Relaxed structures from a DFT study of O on Si's site at the 90° Shockley partial in Si (Fd-3m)

They can include metastable forms and reference structures, such as a clean host or a free molecule. Learned potentials proposed many of the starting structures, and made any amorphous part.

The defect in the dipole's cell (OSi575), relaxed in r2SCAN:
576
Lattice="18.8433 -18.9121 -0.0004 21.0148 18.9121 -0.0003 0 0 15.3992" pbc="T T T"
Si 16.437 -13.004 0.043
Si 23.079 -12.989 0.042
Si 18.656 -12.211 0.036
Si 25.253 -12.154 0.034
Si 11.927 -9.855 0.032
Si 14.166 -9.053 -0.001
Si 7.478 -6.656 0.05
Si 9.709 -5.788 0.046
Si 26.256 9.059 0.003
Si 28.496 9.856 0.034
Si 21.753 12.212 0.03
Si 17.328 13.014 0.019
Si 23.969 12.999 0.043
Si 20.999 -16.152 0.096
Si 16.519 -15.366 0.08
Si 9.699 -3.371 0.065
Si 31.779 -2.839 0.113
Si 5.066 -2.748 0.104
Si 37.827 -0.401 0.123
Si 35.498 0.37 0.137
Si 35.311 2.74 0.088
Si 8.646 2.901 0.126
Si 30.692 3.385 0.097
Si 4.333 3.57 0.098
Si 30.706 5.799 0.061
Si 32.938 6.656 0.052
Si 17.222 15.366 0.071
Si 23.869 15.359 0.083
Si 19.399 16.168 0.074
Si 2.468 0.403 0.18
Si 4.73 -0.392 0.255
Si 9.092 0.622 0.53
Si 31.244 -0.6 0.651
Si 11.364 0.631 1.421
Si 29.005 -0.626 1.533
Si 15.753 -0.394 1.692
Si 24.67 0.414 1.736
Si 26.364 -5.933 1.849
Si 26.42 -3.6 1.821
Si 13.154 -3.473 1.823
Si 19.91 -3.54 1.83
Si 28.626 -2.916 1.806
Si 15.456 -2.741 1.819
Si 22.148 -2.734 1.823
Si 22.415 -0.383 1.775
Si 18.018 0.395 1.756
Si 18.288 2.745 1.815
Si 24.963 2.759 1.844
Si 11.776 2.914 1.781
Si 20.525 3.548 1.832
Si 13.991 3.601 1.799
Si 14.051 5.941 1.835
Si 16.254 6.718 1.85
Si 15.293 -9.84 1.928
Si 21.941 -9.849 1.917
Si 28.52 -9.794 1.863
Si 17.526 -9.056 1.916
Si 24.137 -9.042 1.907
Si 30.742 -6.786 1.859
Si 17.564 -6.692 1.875
Si 24.16 -6.7 1.869
Si 32.917 -5.971 1.939
Si 13.088 -5.855 1.879
Si 19.798 -5.9 1.867
Si 27.255 3.504 1.866
Si 20.632 5.907 1.865
Si 27.33 5.878 1.901
Si 22.865 6.7 1.88
Si 9.684 6.802 1.857
Si 16.272 9.067 1.875
Si 22.9 9.063 1.914
Si 11.905 9.811 1.861
Si 25.131 9.849 1.931
Si 18.474 9.857 1.903
Si 18.434 12.212 1.937
Si 17.67 -16.148 2.008
Si 19.872 -15.356 2.009
Si 13.085 -13.017 1.981
Si 19.774 -12.999 1.966
Si 15.312 -12.211 1.965
Si 21.973 -12.203 1.96
Si 10.814 -9.027 1.96
Si 10.83 -6.621 1.96
Si 6.322 -5.889 1.981
Si 32.864 -3.641 2.003
Si 6.249 -3.515 2.015
Si 34.989 -2.754 2.019
Si 8.469 -2.648 2.026
Si 38.944 0.398 2.049
Si 31.944 2.671 2.048
Si 5.434 2.771 2.032
Si 34.167 3.524 2.016
Si 7.563 3.663 2.038
Si 7.505 5.995 1.965
Si 29.589 6.635 1.974
Si 29.608 9.038 1.965
Si 25.109 12.22 1.962
Si 20.632 13.007 1.953
Si 20.524 15.365 1.993
Si 22.723 16.154 2.008
Si 1.363 -0.402 2.075
Si 34.592 -0.412 2.176
Si 5.804 0.424 2.2
Si 8.085 -0.31 2.387
Si 32.332 0.346 2.43
Si 12.38 -0.302 3.419
Si 28.026 0.319 3.501
Si 25.742 -0.395 3.637
Si 14.678 0.408 3.594
Si 29.647 -3.751 3.745
Si 25.423 -2.74 3.738
Si 12.03 -2.645 3.74
Si 19.089 -0.398 3.694
Si 21.343 0.41 3.706
Si 14.998 2.754 3.718
Si 17.221 3.543 3.741
Si 10.771 3.759 3.732
Si 18.637 -9.843 3.847
Si 25.223 -9.826 3.837
Si 27.42 -9.051 3.792
Si 20.852 -9.049 3.838
Si 14.202 -6.668 3.809
Si 20.886 -6.69 3.799
Si 27.425 -6.731 3.776
Si 29.644 -6.055 3.772
Si 16.457 -5.902 3.796
Si 23.1 -5.887 3.791
Si 16.559 -3.538 3.751
Si 23.204 -3.53 3.756
Si 18.822 -2.75 3.752
Si 28.389 2.664 3.771
Si 21.607 2.762 3.759
Si 23.865 3.554 3.772
Si 17.321 5.902 3.773
Si 23.968 5.916 3.807
Si 10.777 6.064 3.771
Si 12.997 6.74 3.768
Si 19.539 6.697 3.792
Si 26.221 6.687 3.827
Si 13.002 9.059 3.786
Si 19.571 9.055 3.823
Si 15.2 9.832 3.817
Si 21.786 9.851 3.84
Si 20.994 -16.153 3.941
Si 16.547 -15.35 3.934
Si 16.451 -12.99 3.895
Si 23.076 -12.993 3.891
Si 18.666 -12.203 3.888
Si 25.25 -12.159 3.884
Si 11.93 -9.85 3.885
Si 14.17 -9.049 3.85
Si 7.477 -6.656 3.905
Si 9.709 -5.788 3.898
Si 9.698 -3.37 3.917
Si 31.774 -2.881 3.936
Si 5.068 -2.747 3.947
Si 35.351 2.759 3.948
Si 30.72 3.388 3.94
Si 4.329 3.566 3.945
Si 30.713 5.8 3.909
Si 32.946 6.663 3.904
Si 26.253 9.065 3.858
Si 28.496 9.855 3.893
Si 15.175 12.163 3.851
Si 21.754 12.212 3.872
Si 17.346 12.997 3.873
Si 23.969 13 3.889
Si 17.253 15.349 3.924
Si 23.872 15.36 3.925
Si 19.425 16.161 3.933
Si 37.942 -0.395 4.016
Si 2.46 0.401 4.007
Si 8.644 2.898 3.975
Si 4.724 -0.392 4.089
Si 35.691 0.404 4.061
Si 31.325 -0.609 4.382
Si 9.087 0.619 4.381
Si 29.073 -0.614 5.332
Si 11.359 0.629 5.272
Si 15.756 -0.394 5.547
Si 28.653 -2.901 5.649
Si 22.424 -0.384 5.627
Si 18.023 0.397 5.617
Si 24.684 0.409 5.586
Si 11.773 2.912 5.633
Si 28.518 -9.799 5.714
Si 30.74 -6.791 5.704
Si 17.563 -6.692 5.727
Si 24.167 -6.693 5.719
Si 13.089 -5.856 5.731
Si 19.797 -5.899 5.721
Si 26.372 -5.923 5.697
Si 26.438 -3.585 5.666
Si 13.155 -3.473 5.675
Si 19.906 -3.54 5.684
Si 15.458 -2.741 5.672
Si 22.141 -2.733 5.678
Si 18.286 2.749 5.668
Si 24.974 2.755 5.689
Si 20.523 3.55 5.688
Si 27.274 3.49 5.702
Si 13.989 3.598 5.652
Si 14.051 5.938 5.691
Si 20.629 5.91 5.718
Si 27.337 5.867 5.745
Si 16.259 6.7 5.707
Si 22.862 6.702 5.735
Si 9.682 6.797 5.708
Si 16.285 9.042 5.737
Si 11.903 9.806 5.71
Si 13.089 -13.019 5.833
Si 19.782 -12.993 5.819
Si 15.316 -12.211 5.817
Si 21.98 -12.198 5.812
Si 15.295 -9.84 5.78
Si 21.946 -9.843 5.768
Si 17.527 -9.055 5.768
Si 10.815 -9.03 5.814
Si 24.142 -9.037 5.758
Si 10.83 -6.623 5.812
Si 32.924 -5.998 5.779
Si 6.317 -5.882 5.83
Si 32.872 -3.671 5.822
Si 7.502 5.991 5.816
Si 29.601 6.612 5.834
Si 29.613 9.024 5.821
Si 22.896 9.066 5.766
Si 18.482 9.845 5.753
Si 25.127 9.853 5.784
Si 18.453 12.196 5.786
Si 25.104 12.223 5.814
Si 20.647 12.999 5.804
Si 20.553 15.354 5.841
Si 17.69 -16.141 5.865
Si 19.887 -15.348 5.863
Si 6.242 -3.509 5.866
Si 34.998 -2.772 5.854
Si 8.465 -2.646 5.877
Si 1.422 -0.399 5.939
Si 39.04 0.415 5.92
Si 31.959 2.658 5.894
Si 5.428 2.769 5.883
Si 34.179 3.522 5.866
Si 7.559 3.659 5.888
Si 22.743 16.152 5.859
Si 34.641 -0.424 6.006
Si 5.785 0.42 6.049
Si 8.073 -0.309 6.236
Si 32.375 0.325 6.197
Si 12.376 -0.303 7.268
Si 28.077 0.322 7.333
Si 14.672 0.407 7.443
Si 25.784 -0.393 7.479
Si 27.42 -9.049 7.642
Si 27.426 -6.731 7.624
Si 29.644 -6.058 7.619
Si 16.457 -5.903 7.648
Si 23.107 -5.882 7.642
Si 29.656 -3.757 7.59
Si 16.562 -3.539 7.605
Si 23.213 -3.526 7.604
Si 18.827 -2.749 7.608
Si 25.434 -2.733 7.582
Si 12.028 -2.645 7.59
Si 19.109 -0.397 7.553
Si 21.377 0.406 7.572
Si 28.405 2.661 7.615
Si 14.997 2.751 7.569
Si 21.616 2.76 7.61
Si 17.22 3.542 7.596
Si 23.876 3.546 7.621
Si 10.769 3.762 7.583
Si 17.322 5.9 7.633
Si 10.776 6.068 7.623
Si 12.995 6.748 7.622
Si 19.538 6.699 7.647
Si 12.999 9.071 7.642
Si 16.454 -12.992 7.747
Si 23.077 -12.992 7.744
Si 18.669 -12.202 7.74
Si 25.251 -12.158 7.736
Si 11.929 -9.86 7.737
Si 18.64 -9.842 7.699
Si 25.224 -9.824 7.688
Si 14.168 -9.055 7.702
Si 20.855 -9.047 7.69
Si 14.202 -6.671 7.661
Si 20.891 -6.688 7.65
Si 9.707 -5.786 7.747
Si 31.798 -2.929 7.749
Si 23.972 5.91 7.656
Si 26.225 6.678 7.673
Si 19.571 9.057 7.681
Si 26.254 9.059 7.705
Si 15.204 9.826 7.666
Si 21.785 9.852 7.696
Si 28.493 9.861 7.736
Si 15.185 12.154 7.695
Si 21.755 12.212 7.731
Si 17.36 12.981 7.714
Si 23.969 13.002 7.745
Si 17.283 15.327 7.745
Si 20.997 -16.152 7.799
Si 16.552 -15.35 7.788
Si 7.474 -6.652 7.75
Si 9.696 -3.369 7.766
Si 5.066 -2.745 7.806
Si 37.987 -0.397 7.845
Si 35.358 2.752 7.798
Si 8.642 2.9 7.826
Si 30.747 3.313 7.825
Si 4.332 3.568 7.8
Si 30.726 5.755 7.772
Si 32.945 6.647 7.757
Si 23.87 15.362 7.786
Si 19.445 16.156 7.769
Si 2.465 0.402 7.889
Si 35.755 0.407 7.866
Si 4.727 -0.39 7.959
Si 31.361 -0.656 8.111
Si 9.083 0.621 8.229
Si 11.357 0.629 9.121
Si 29.144 -0.595 9.173
Si 15.751 -0.395 9.393
Si 26.384 -5.908 9.546
Si 26.45 -3.569 9.511
Si 13.153 -3.474 9.524
Si 19.92 -3.539 9.536
Si 28.661 -2.866 9.479
Si 15.455 -2.741 9.521
Si 22.164 -2.732 9.534
Si 22.482 -0.386 9.493
Si 18.016 0.396 9.46
Si 24.776 0.396 9.467
Si 18.288 2.746 9.518
Si 24.989 2.75 9.54
Si 11.772 2.912 9.482
Si 27.282 3.48 9.549
Si 13.988 3.598 9.501
Si 20.525 3.55 9.535
Si 14.05 5.938 9.54
Si 15.286 -9.858 9.63
Si 21.95 -9.841 9.62
Si 28.522 -9.786 9.566
Si 17.521 -9.064 9.618
Si 24.147 -9.029 9.609
Si 30.741 -6.761 9.562
Si 17.564 -6.697 9.578
Si 24.177 -6.684 9.571
Si 32.937 -6.008 9.623
Si 13.087 -5.855 9.579
Si 19.8 -5.9 9.572
Si 32.919 -3.689 9.639
Si 20.631 5.91 9.568
Si 27.34 5.862 9.593
Si 16.256 6.709 9.563
Si 22.864 6.701 9.582
Si 9.684 6.808 9.56
Si 16.278 9.055 9.599
Si 22.898 9.064 9.617
Si 11.902 9.829 9.567
Si 25.129 9.85 9.633
Si 18.478 9.851 9.61
Si 18.443 12.204 9.648
Si 17.681 -16.149 9.724
Si 19.88 -15.352 9.718
Si 13.071 -13.068 9.681
Si 19.78 -12.996 9.672
Si 15.3 -12.237 9.666
Si 21.98 -12.196 9.664
Si 10.815 -9.028 9.659
Si 10.829 -6.621 9.659
Si 6.319 -5.884 9.681
Si 6.245 -3.512 9.718
Si 35.051 -2.803 9.674
Si 8.466 -2.646 9.728
Si 5.434 2.773 9.736
Si 34.148 3.451 9.724
Si 7.563 3.666 9.74
Si 7.506 5.999 9.668
Si 29.596 6.629 9.662
Si 29.61 9.034 9.659
Si 25.106 12.221 9.665
Si 20.639 13.003 9.661
Si 20.533 15.359 9.704
Si 22.729 16.154 9.72
Si 34.763 -0.457 9.794
Si 1.389 -0.4 9.812
Si 38.983 0.4 9.808
Si 31.958 2.465 9.806
Si 5.798 0.425 9.907
Si 32.482 0.023 9.968
Si 8.081 -0.309 10.09
Si 12.376 -0.303 11.117
O 31.94 -1 11.204
Si 28.296 0.301 11.276
Si 14.672 0.407 11.291
Si 29.727 -3.586 11.433
Si 25.477 -2.728 11.448
Si 12.028 -2.645 11.44
Si 19.099 -0.399 11.389
Si 25.916 -0.401 11.37
Si 21.361 0.407 11.398
Si 14.997 2.752 11.418
Si 17.22 3.542 11.444
Si 10.771 3.762 11.433
Si 18.636 -9.847 11.548
Si 25.246 -9.796 11.537
Si 14.167 -9.055 11.549
Si 20.854 -9.047 11.539
Si 27.445 -9.001 11.491
Si 14.201 -6.671 11.508
Si 20.897 -6.686 11.5
Si 27.472 -6.666 11.473
Si 16.456 -5.904 11.496
Si 23.116 -5.877 11.493
Si 29.69 -5.93 11.469
Si 16.56 -3.54 11.451
Si 23.241 -3.519 11.461
Si 18.823 -2.75 11.452
Si 31.871 -2.67 11.452
Si 28.413 2.668 11.47
Si 21.617 2.76 11.455
Si 23.879 3.547 11.466
Si 17.322 5.9 11.482
Si 23.973 5.911 11.503
Si 10.778 6.067 11.471
Si 12.996 6.746 11.469
Si 19.538 6.7 11.496
Si 26.226 6.677 11.52
Si 12.999 9.067 11.487
Si 19.571 9.058 11.532
Si 15.193 9.848 11.529
Si 21.785 9.852 11.545
Si 21.002 -16.147 11.65
Si 16.531 -15.367 11.641
Si 16.44 -13.006 11.598
Si 23.087 -12.98 11.594
Si 18.658 -12.209 11.59
Si 25.262 -12.137 11.586
Si 11.931 -9.856 11.58
Si 7.476 -6.655 11.601
Si 9.707 -5.787 11.596
Si 9.697 -3.37 11.616
Si 30.716 3.383 11.618
Si 4.337 3.576 11.65
Si 30.721 5.797 11.587
Si 32.945 6.654 11.595
Si 26.256 9.058 11.553
Si 28.495 9.856 11.584
Si 15.16 12.186 11.57
Si 21.753 12.212 11.581
Si 17.341 12.995 11.58
Si 23.968 13 11.595
Si 17.241 15.342 11.63
Si 23.868 15.36 11.636
Si 19.414 16.157 11.639
Si 5.065 -2.746 11.655
Si 37.895 -0.406 11.746
Si 2.468 0.405 11.739
Si 35.333 2.721 11.658
Si 8.645 2.9 11.676
Si 4.729 -0.391 11.807
Si 35.604 0.36 11.804
Si 9.088 0.621 12.081
Si 11.36 0.63 12.971
Si 15.752 -0.395 13.24
Si 29.337 -0.477 13.266
Si 22.446 -0.386 13.311
Si 18.017 0.395 13.305
Si 24.722 0.399 13.263
Si 11.775 2.913 13.331
Si 28.523 -9.783 13.41
Si 30.732 -6.756 13.394
Si 17.559 -6.7 13.425
Si 24.198 -6.665 13.419
Si 13.088 -5.856 13.427
Si 19.795 -5.904 13.417
Si 26.412 -5.875 13.4
Si 13.154 -3.474 13.372
Si 19.911 -3.542 13.379
Si 26.525 -3.525 13.377
Si 28.76 -2.785 13.385
Si 15.456 -2.741 13.368
Si 22.151 -2.734 13.372
Si 18.289 2.746 13.365
Si 24.982 2.749 13.385
Si 20.526 3.55 13.381
Si 27.278 3.483 13.402
Si 13.99 3.599 13.35
Si 14.051 5.939 13.388
Si 20.632 5.909 13.416
Si 27.338 5.863 13.441
Si 16.256 6.709 13.41
Si 22.865 6.701 13.43
Si 9.685 6.81 13.406
Si 16.277 9.055 13.445
Si 11.902 9.834 13.403
Si 13.051 -13.065 13.528
Si 19.782 -12.992 13.518
Si 15.286 -12.241 13.514
Si 21.982 -12.19 13.511
Si 15.28 -9.861 13.478
Si 21.957 -9.833 13.466
Si 17.515 -9.068 13.466
Si 10.815 -9.03 13.507
Si 24.157 -9.015 13.457
Si 10.83 -6.623 13.508
Si 6.319 -5.885 13.53
Si 32.876 -5.876 13.452
Si 32.801 -3.502 13.481
Si 34.97 -2.738 13.55
Si 7.508 6 13.515
Si 29.598 6.621 13.511
Si 29.611 9.028 13.509
Si 22.899 9.064 13.465
Si 25.13 9.849 13.481
Si 18.475 9.854 13.46
Si 18.439 12.207 13.5
Si 25.107 12.22 13.514
Si 20.637 13.002 13.51
Si 17.681 -16.147 13.569
Si 19.88 -15.349 13.565
Si 6.245 -3.512 13.566
Si 8.467 -2.647 13.577
Si 34.299 -0.456 13.642
Si 38.986 0.404 13.645
Si 31.836 2.603 13.58
Si 5.435 2.772 13.584
Si 34.105 3.454 13.559
Si 7.565 3.666 13.588
Si 20.529 15.357 13.554
Si 22.726 16.153 13.567
Si 1.389 -0.401 13.654
Si 5.8 0.424 13.755
Si 8.083 -0.309 13.939
Si 31.724 0.217 13.888
Si 12.379 -0.303 14.966
Si 28.012 0.338 15.083
Si 14.675 0.406 15.14
Si 19.098 -0.399 15.236
Si 25.739 -0.393 15.197
Si 21.358 0.408 15.241
Si 27.424 -9.042 15.34
Si 20.89 -6.691 15.345
Si 27.433 -6.721 15.327
Si 29.652 -6.047 15.326
Si 16.456 -5.903 15.344
Si 23.106 -5.884 15.337
Si 29.672 -3.744 15.315
Si 16.56 -3.539 15.299
Si 23.217 -3.529 15.299
Si 18.823 -2.75 15.299
Si 25.441 -2.737 15.283
Si 12.03 -2.646 15.288
Si 28.367 2.674 15.347
Si 14.999 2.751 15.266
Si 21.613 2.76 15.303
Si 17.222 3.541 15.292
Si 23.873 3.548 15.312
Si 10.773 3.764 15.281
Si 17.323 5.898 15.328
Si 10.778 6.071 15.318
Si 19.539 6.699 15.344
Si 12.997 6.753 15.314
Si 12.997 9.076 15.329
Si 18.634 -9.849 15.395
Si 25.228 -9.819 15.386
Si 20.851 -9.051 15.385
Si 14.2 -6.67 15.357
Si 23.972 5.911 15.351
Si 26.225 6.679 15.369
Si 19.571 9.057 15.379
Si 15.184 9.878 15.354
Si 21.786 9.851 15.394
Si 15.14 12.227 15.374
